Task: estimate the PBEsol+DMFT result for FeSeO (P21/c, monoclinic) (at a pressure of 20 GPa).
Answer: largest instantaneous moment of a d shell 1.321 μB

Q: What does PET-OMat-S (machine-learned potential) give for NaLa2TaO6 (P21/c) (+2.4% biaxial strain in the (100) plane)?
A: The volume is 15 Å³ per atom.